First-principles data

crystal; symmetry; case; theory; remark; highest phonon wavenumber at q = 0 (without LO–TO splitting) [1/cm]
RuAl2; I4/mmm; +1% biaxial strain in the (001) plane; optB88-vdW; without LO-TO splitting; 439